Computed values

[DFT-r2SCAN] HfRhIrGa (I-4m2) (remark: metallic, and in good metals electrons carry most of the heat): ratio of bulk to shear moduli (K/G) = 2.39, longitudinal acoustic velocity = 4.85 km/s, shear sound velocity = 2.51 km/s, vm = 2.81 km/s, ΘD = 336 K, minimum lattice thermal conductivity = 0.89 W/m·K